Computed values

| Compound | Space group | Case | Functional | Remark | Result |
|---|---|---|---|---|---|
| SiH$_{3}$Cl* dissociation into SiH$_{2}$Cl* and H* on the Si-terminated (112) surface of tetragonal MoSi$_{2}$ with 8.1 preadsorbed Cl atoms per nm² | - | in-plane cell area 1.24 nm² | optB88-vdW//rev-vdW-DF2 | the same calculation in rev-vdW-DF2 missed its lab check on clean surfaces' barriers; the surface itself rearranges; the layer has a lower arrangement that the search missed; the layer rearranges into a higher form than its reference, and a lower one may exist; may include a further rebuilding of the surface | activation energy (E$_{a}$) relative to the adsorbed reactant state 1.82 eV |
| HfZrO4 | Pc | Al on Zr's site next to W on Hf's site, polar orthorhombic phase, Hf and Zr in alternate (001) planes, charge -2, spin 3/2, about C1 symmetry, nucleus: O with 1 Al at 1.87 Å, 1 W at 2.09 Å and 1 Zr at 2.15 Å, 2.09 Å from the atom with the most spin | HSE06 hybrid DFT | - | ¹⁷O Fermi contact term -4.27 MHz; ¹⁷O dipolar hyperfine coupling T (A∥ = a$_{iso}$ + 2T) 3.03 MHz; ¹⁷O C$_{Q}$ 3.37 MHz; EFG asymmetry parameter η 0.76; site spin magnetisation (Voronoi-cell integration) 0.120 electrons; s-projected spin magnetization within the atom's PAW sphere 0.001 electrons |
| *CCHCH$_{2}$CHCCHCH$_{2}$CO → *CCHCH$_{2}$CHCCHCHCO + *H over Pt(111) | - | - | harmonic transition-state theory on r2SCAN+rVV10//rev-vdW-DF2 | the same calculation in rev-vdW-DF2 missed its lab check on barriers | log10 of the rate constant of the forward reaction in s⁻¹ at 200 °C 5.6; log10 of the rate constant of the forward reaction in s⁻¹ at 300 °C 6.9; log10 of the rate constant of the forward reaction in s⁻¹ at 400 °C 7.8; log10 of the reverse rate constant in s⁻¹ at 300 °C, per site at unit coverages 3.2 |
| a free-standing (111) film of 6 cation layers cut from monoclinic (P21/c) ZrO2 | - | bare, doped with 1 Si for Zr per 49 Å² cell, dopants in the second cation layer | LDA on r2SCAN+rVV10 geometries | the same calculation in r2SCAN+rVV10 missed its lab check | silicon segregation energy ΔE$_{seg}$ (zero at the film center, negative = more stable) -0.740 eV per Si |
| gaseous MoH2Cl2 | - | name: dichlorodihydridomolybdenum | binary-encounter-Bethe (BEB) theory on G0W0 levels//ωB97X-D3(BJ) | not checked against measurements | total electron-impact ionization cross section at 10 eV 0.0625 Å²; total electron-impact ionization cross section at 12 eV 0.298 Å²; total electron-impact ionization cross section at 15 eV 2.06 Å²; total electron-impact ionization cross section at 20 eV 5.40 Å²; total electron-impact ionization cross section at 30 eV 9.47 Å²; total electron-impact ionization cross section at 50 eV 12.4 Å² |
| gaseous SbCl2(NEtMe) | - | name: dichloro(ethylmethylamido)antimony | CCSD(T)//ωB97X-D3(BJ) | not checked against measurements | ionisation energy (vertical) 8.77 eV; adiabatic electron affinity (EA_a) 1.41 eV; vertical photodetachment energy of the anion 2.78 eV |
| the gas-phase dissociation YH(NEtMe)2⁻ → Y(NEtMe)2 + H⁻ | - | - | ωB97M-V//ωB97X-D3(BJ) | not checked against measurements | dissociation energy at 0 K 2.79 eV |
| cubic GaAs | - | vacancy on the As sublattice neighboring a B dopant on a Ga site, N↑ − N↓ equivalent to 0 μB at q = +1 and 1 μB at q = 0, higher-lying local minimum at q = 0 | r2SCAN meta-GGA | from an extrapolated curve; such barriers missed their lab check, and real ones can be far lower | classical hole capture barrier at charge 0 from the configuration coordinate diagram 0.44 eV |
| amorphous In-Ga-Zn-O (In:Ga:Zn = 1:3:2) | - | O atom (bonded to 1 In and 3 Zn; to 1 In and 2 Zn without the defect; 3.41 Å from the defect) at an O vacancy (charge 0; the missing O was bonded to 1 In, 2 Ga and 1 Zn; nearest metals In at 1.6 Å, Ga at 2.0 Å, Zn at 2.1 Å, Ga at 2.2 Å and Zn at 3.6 Å) | r2SCAN meta-GGA | such values missed their lab check; a learned potential made the glass | ¹⁷O quadrupolar coupling constant C_Q -2.52 MHz; EFG asymmetry parameter η 0.41 |
| hydroxylated monoclinic ZrO2(-111), with 4.5 bridging OH per nm² | - | ordered monolayer of the aminosilane C14H16F17NSi (O-H* + R-SiMe2(NMe2) → O-SiMe2R* + HNMe2, R = 1H,1H,2H,2H-perfluorodecyl), 2.25 molecules per nm², 1 per cell | r2SCAN+rVV10 on rev-vdW-DF2 geometries | this kind of calculation missed its lab check; such changes were mostly too negative | WF shift vs. uncoated substrate (flat-band vacuum-level step) 0.37 eV |
| ZnInGaO4 | R3m | Pt on Ga's site, ordered model, charge -1, Pt relaxed off the site, no free-carrier scattering, 1e20 defects/cm³, averaged over directions | HSE06 (partly with r2SCAN force constants) + T-matrix and Boltzmann transport | the same calculation in r2SCAN missed its lab check on dopants that give free carriers; the defect's scattering is probably a little low; the real, disordered material conducts heat much less well | phonon thermal conductivity at 300 K with mean free paths limited to 20 nm by boundary scattering 4.65 W/(m K); phonon thermal conductivity at 300 K with mean free paths limited to 100 nm by boundary scattering 7.43 W/(m K); phonon thermal conductivity at 300 K with mean free paths limited to 1000 nm by boundary scattering 12.0 W/(m K) |
| amorphous In-Ga mixed oxide with a molar In-to-Ga ratio of 2:1 | - | In atom (neighbours O at 2.08, 2.10, 2.20 and 2.25 Å; H at 1.79 Å; nearest metal In at 3.17 Å; 1.79 Å from the defect) at interstitial H (charge -1; as H on metal; nearest metals In at 1.8 Å, In at 2.3 Å, Ga at 2.5 Å, In at 3.2 Å and Ga at 3.5 Å) | HSE06 ΔSCF on r2SCAN geometries | not checked against measurements; a learned potential made the glass; usually not the lowest form at this charge; without the cell's charged background, about 0.2 eV higher per unit of positive charge | In 3d core-level binding energy shift relative to the In average in the defect-free film -0.62 eV |
| Al(C$_{2}$H$_{5}$)$_{3}$ on Al-terminated Al$_{3}$Ta(110) with 2.9 preadsorbed N(CH$_{3}$)$_{2}$ per nm² | - | in-plane cell area 1.4 nm² | optB88-vdW//rev-vdW-DF2 | the same calculation in rev-vdW-DF2 missed its lab check on clean surfaces; it may split as it lands; an adsorbed state may be short-lived; it binds differently on the clean surface | shift in adsorption energy vs. the clean surface (positive if weaker) 0.54 eV |
| sphalerite ZnTe | - | Sb dopant on a Zn site, spin-polarized, total moment 1 μB at charge state +2 and 0 μB at charge state +1 | r2SCAN meta-GGA | one charge would lose its carrier to a band; such values missed their lab check | energy released on relaxing charge state +2 from the equilibrium geometry of charge state +1 to its own 0.15 eV; mean number of phonons emitted (Huang–Rhys factor) on relaxing in charge state +2 from the charge +1 geometry 9.4; 1D effective phonon energy ħΩ, charge +2, +2/+1 CCD 14 meV; energy released on relaxing charge state +1 from the equilibrium geometry of charge state +2 to its own 0.17 eV; mean number of phonons emitted (Huang–Rhys factor) on relaxing in charge state +1 from the charge +2 geometry 10; 1D effective phonon energy ħΩ, charge +1, +2/+1 CCD 15 meV |
| amorphous Ga-Zn oxide (Ga:Zn = 1:2) | - | O atom (bonded to 1 Ga and 2 Zn; 2.63 Å from the defect) at an O vacancy (charge 0; the missing O was bonded to 3 Ga and 1 Zn; nearest metals Ga at 1.6 Å, Ga at 1.7 Å, Ga at 2.1 Å, Zn at 2.4 Å and Ga at 3.1 Å) | r2SCAN meta-GGA | such values missed their lab check; a learned potential made the glass | ¹⁷O quadrupolar coupling constant C_Q 4.66 MHz; EFG asymmetry parameter η 0.76 |
| amorphous Ga-Zn mixed oxide with a molar Ga-to-Zn ratio of 2:1 | - | H atom (neighbours Ga at 1.57 Å (which has 3 O); nearest O at 2.73 and 2.74 Å) at interstitial H (charge -1; as H on metal; nearest metals Ga at 1.6 Å, Ga at 2.7 Å, Zn at 2.8 Å, Zn at 3.0 Å and Ga at 3.0 Å) | LAK on r2SCAN geometries | such values missed their lab check, which had only other elements; a learned potential made the glass; usually not the lowest form at this charge; includes a lasting rearrangement of the glass | C_Q(²H) 0.073 MHz; EFG asymmetry parameter η 0.08 |
| β-Si$_{3}$N$_{4}$(0001) terminated with 6.0 NH$_{2}$ and 6.0 NH groups per nm² | - | reaction N-H* + AlH3(NEtMe2) → N-AlH2(NEtMe2)* + H2 (first ligand exchange), in-plane supercell area of 1.50 nm² | rev-vdW-DF2//r2SCAN+rVV10 | not checked against measurements; includes a rearrangement after desorption | volatile by-product desorption energy -0.28 eV |
| Pbcn-phase HfO$_{2}$ with Tb substituting 6.25% of the cations, compensated by O vacancies at 1.56% of O sites | - | 0 GPa, Hf$_{30}$Tb$_{2}$O$_{63}$ quasirandom supercell, single configuration | GGA-PBEsol | not checked against measurements | energy above the polar orthorhombic phase (Pca2_1) 84.4 meV per formula unit |
| Hf at the Σ11 (332)[1-10] symmetric tilt grain boundary in bcc Mo | - | one solute atom per 0.93 nm² | r2SCAN meta-GGA | this method missed its lab check | minimum segregation energy over all sites, relative to a substitutional site in bulk Mo (negative if bound) -0.61 eV |
| single Si vacancy in the near-interface region of Si$_{4}$O$_{5}$N$_{2}$ on (001)-oriented Si | - | Δz = 7.7 Å into Si from interface 1, site with coordination 4 (all Si) | HISS | one site in one model; the same calculation in HSE06 missed its lab check | Fermi energy relative to the Si VBM at which charge states -1 and -2 are equally stable 1.39 eV |
| non-defective Si-N bond near the Si$_{3}$N$_{4}$-on-Al$_{0.25}$Ga$_{0.75}$N interface (polar faces) | - | 1.1 Å into the amorphous Si3N4 from interface 2, the N face, (000-1), of Al0.25Ga0.75N against Si3N4, total charge 0, reaction: among the atoms of Si-N + a free H atom, a step that forms N-H | HSE06 hybrid DFT | one path at one site in one model; an end point may not be fully relaxed; the start is hardly a minimum; not checked against measurements | relative energy of the initial state, neutral site plus free H atom as reference -0.17 eV |
| parallel bilayer GaS with AbbA BccB stacking | - | biaxially strained by -2%, stacking written from the bottom layer up, anion sites capitalized | HSE06 on r2SCAN+rVV10 geometries | not checked against measurements | calculated energy band gap 3.05 eV |
| hydroxylated wurtzite ZnO(0001), with 5.6 bridging OH per nm² | - | Sn atom (in C8H21N2Sn; bonded to 2 N and C, and to 2 O of the surface) of the adsorbed product of the step O-H* + Sn(tBu)(NMe2)3 → O-Sn(tBu)(NMe2)2* + HNMe2, coverage 0.92 per nm² | PBEsol ΔSCF on r2SCAN+rVV10 geometries | not checked against measurements; the slab has an unscreened polarization field; the product may have lower forms | core-level Sn 3d5/2 binding-energy shift (relative to Sn bonded to 3 N and C in gaseous Sn(tBu)(NMe2)3) -2.02 eV |
| tetragonal SrTiO$_{3}$ | I4/mcm, No. 140 | Rh dopant on a Ti site, spin-polarized, total moment 1 μB at charge state 0 and 0 μB at charge state -1 | DD-r2SCAN | depends on the cell's size; may include a distortion of the host itself | configuration coordinate displacement ΔQ for the 0/-1 transition 1.44 amu^½ Å; largest atom displacement on changing charge state, 0/-1 0.07 angstrom |
| hexagonal 2H-MoSe$_{2}$ (P63/mmc) with Se sites 1.56% occupied by Cl (5.0×10²⁰ dopants/cm³) | - | bulk van der Waals crystal, ordered neutral dopants, lattice fixed at undoped-host r2SCAN+rVV10 values, 3m site, without spin-orbit coupling | r2SCAN on r2SCAN+rVV10 geometries | the same calculation in HSE06 missed its lab check; another form is close in energy, and other methods may prefer it | optical effective mass for E ∥ c (pure host, rigid bands, equal electron count) 0.609 m_e; rigid-band optical mass m*$_{opt}$ perpendicular to c of the undoped crystal at matched electron density 0.703 m_e |
| ionization equilibrium [Ru(H$_{2}$PO$_{4}$)$_{2}$(H$_{2}$O)$_{4}$]⁺ ⇌ H⁺ + [Ru(H$_{2}$PO$_{4}$)$_{2}$(OH)(H$_{2}$O)$_{3}$] in aqueous media | - | ligand, in any protonation state: phosphate | PBE0-D3(BJ)/SMD//B3LYP-D4 with 12 explicit outer waters | the same calculation in ωB97M-V/SMD missed its lab check; the method's mean absolute error on like measurements is 2.2 log units | −log K$_{a}$ at 25 °C 4.8 |
| amorphous In-Ga-Zn-O (In:Ga:Zn = 2:3:1) | - | Ga atom (bonded to 4 O; 2.55 Å from the defect) at interstitial H (charge -1; as a hydroxyl; nearest metals Zn at 2.3 Å, Zn at 2.4 Å, Ga at 2.5 Å, Ga at 2.6 Å and Zn at 2.7 Å) | r2SCAN meta-GGA | not checked against measurements; a learned potential made the glass; metals trap two of the electrons, and in HSE06 such forms are almost never as stable as charge +1; without the cell's charged background, about 0.2 eV higher per unit of positive charge; with the core hole its sign may differ | initial-state Ga 1s core-level shift (CLS) from the mean Ga binding energy in the defect-free film -0.14 eV; initial-state Ga 1s core-level shift (CLS) from the same atom's binding energy in the pristine structure -0.03 eV |
| an α-In2Se3-type monolayer of Al2S2Se (S-Al-S-Al-Se from the bottom) | - | the polar form is the one with its fourfold metal below, in a form with sixfold metals and the middle anion centred (AbCaB), on the polar form's lattice | r2SCAN+rVV10 | not checked against measurements | ΔE relative to the polar phase 379.06 meV per 5-atom cell |
| wurtzite AlN | - | S dopant on a N site neighboring a Ca dopant on an Al site, charge +1, spin 1/2, about Cs symmetry, nucleus: N with 3 Al at 1.83 to 1.85 Å and 1 Ca at 2.16 Å, 3.78 Å from the atom with the most spin, mean of 2 alike | HSE06 hybrid DFT | - | principal component of A(¹⁴N) with the smallest absolute value -0.37 MHz; intermediate-magnitude principal value of the ¹⁴N hyperfine tensor -0.54 MHz; largest-magnitude principal value of the ¹⁴N hyperfine tensor 3.01 MHz; core contribution to A$_{iso}$(¹⁴N) -1.15 MHz |
| amorphous GeSe$_{2}$ network | - | one He atom, most stable location in one simulation box, center-to-nearest-atom distance in undisturbed glass: 3.28 Å, shortest contact: He···Se 3.29 Å | r2SCAN+rVV10 | not checked against measurements; a learned potential made the glass | E$_{sol}$ (vs. free gas, < 0 if bound) -0.02 eV; zero-point energy (ZPE) contribution to the energy of solution 0.02 eV |
| Cl-terminated Ge(100)-(2×1), one Cl per dimer atom, after substituting F for 4.7 Cl per nm² | - | removal of one surface atom as GeF(g), surface area of 1.28 nm² per cell | r2SCAN+rVV10 | not checked against measurements; an upper bound | lowest removal energy found among the sites, with any ligands supplied by the surface 4.36 eV |
| ZB InP | - | P antisite on the In site, N↑ − N↓ equivalent to 1 μB at q = +1 and 0 μB at q = 0, higher-lying local minimum at q = 0 | HISS + one-dimensional multiphonon theory with HSE06 coupling | from an extrapolated curve; such values missed their lab check badly, and real capture can be far faster | σ$_{n}$ (direct multiphonon, 300 K, q = +1) 2.3e-13 cm² |